| Formula | Symmetry | Case | Functional | Result |
|---|---|---|---|---|
| Al3Fe | Pm-3m | -3.6% biaxial strain in the (110) plane, other dimensions held | MEAM (force field) | strain energy 29.29 meV per atom; average in-plane normal stress (+ tensile, − compressive) -9.758 GPa |
| TaNb5P6 | Pmm2 | - | PBE | density of states within about 0.4 eV of the Fermi energy 0.282 states/eV per atom |